Calculated properties

thermal ALD of PtSi on Si-terminated PtSi(011) (axes b < a < c) from Pt(acac)2, then SiCl4, then H2, doses: 10 Pa for 2 s then 100 Pa for 10 s then 100 Pa for 10 s, with 5 s purges, acac: acetylacetonate | a mean-field microkinetic model on RPBE//rev-vdW-DF2 (worse than guessing on published processes) (remark: this model missed its lab check; the model has no sink for the precursor's carbon, so any that stays limits growth; saturation is unsure, as dense layers rebuild the surface; no growth of PtSi; that may be false, as this functional puts deposition too far uphill) | net number of Pt atoms deposited per unit area per cycle at 100 °C: 0.00 atoms/nm² | net number of Si atoms deposited per unit area per cycle at 100 °C: 0.00 atoms/nm² | net number of Pt atoms deposited per unit area per cycle at 200 °C: 0.00 atoms/nm² | net number of Si atoms deposited per unit area per cycle at 200 °C: 0.00 atoms/nm² | net number of Pt atoms deposited per unit area per cycle at 300 °C: 0.00 atoms/nm² | net number of Si atoms deposited per unit area per cycle at 300 °C: 0.00 atoms/nm²